Computed values

antiparallel bilayer of MgCl2 on H-MoTe2 in AbA CbA stacking, anion positions in capital letters, lowest plane first, strained to remove the lattice mismatch by HSE06-D3(BJ) on r2SCAN+rVV10 geometries (remark: not checked against measurements) -> potential step ΔV (upper minus lower vacuum) 153.8 mV
a bilayer of MoSSe (S-Mo-Se from the bottom) in AbA AbA stacking, sites lettered from the bottom, anions in capitals by optB86b-vdW (remark: not checked against measurements) -> potential step ΔV (upper minus lower vacuum) 1432.5 mV
a parallel bilayer of MoSe2 in AbA BcB stacking, under a vertical pressure of 1 GPa, sites lettered from the bottom, anions in capitals by HSE06-D3(BJ) on r2SCAN+rVV10 geometries (remark: not checked against measurements) -> potential step ΔV (upper minus lower vacuum) -61.0 mV
bilayer of H-WSTe (Te-W-S from the bottom) on WSe2 in AbA BcB stacking, anion positions in capital letters, lowest plane first, strained to remove the lattice mismatch by rev-vdW-DF2 in Quantum ESPRESSO on VASP's geometries (remark: not checked against measurements; a Janus layer's step is sensitive to this code's pseudopotentials) -> potential step ΔV (upper minus lower vacuum) -1294.8 mV
bilayer van der Waals heterostructure of HfS2 on ZrS2 with parallel AbC AbC stacking, anion positions in capital letters, lowest plane first, strained to remove the lattice mismatch by optB86b-vdW (remark: not checked against measurements) -> potential step ΔV (upper minus lower vacuum) 34.9 mV, interlayer shear mode frequency in the rigid-layer approximation 19.2 cm-1, rigid-layer breathing mode frequency 37.0 cm-1
bilayer of WSSe (S-W-Se from the bottom) on MoSSe (Se-Mo-S from the bottom) midway between AbA BcB and AbA CaC stacking, anion positions in capital letters, lowest plane first, strained to remove the lattice mismatch by rev-vdW-DF2 (remark: not checked against measurements) -> potential step ΔV (upper minus lower vacuum) 14.1 mV
AbA BcB-stacked WS2 bilayer at 0° twist, ε_biaxial = -2%, registry given bottom first, anions in caps by optB86b-vdW (remark: not checked against measurements) -> potential step ΔV (upper minus lower vacuum) -50.1 mV, interlayer shear mode frequency in the rigid-layer approximation 16.7 cm-1, rigid-layer breathing mode frequency 28.7 cm-1, energy spacing between the highest and second-highest valence bands at K 56 meV, avg. ESP at upper-layer atoms minus avg. ESP at lower-layer atoms -48.6 mV
a parallel bilayer of GaSe-type AlTe on InSe in AbbA BccB stacking, sites lettered from the bottom, anions in capitals, strained to a common lattice by optB86b-vdW (remark: not checked against measurements) -> potential step ΔV (upper minus lower vacuum) 141.2 mV, interlayer shear mode frequency in the rigid-layer approximation 13.4 cm-1, rigid-layer breathing mode frequency 24.2 cm-1